Computed values

Compound; Symmetry; System; Theory; Work function φ [eV]
IrRuTaMg (110); F-43m, #216; 19.8-Å-thick slab; DFT-LDA; 4.67
SnZnTi2 (100); I4/mmm, #139; 6.0-Å-thick slab; rev-vdW-DF2; 4.16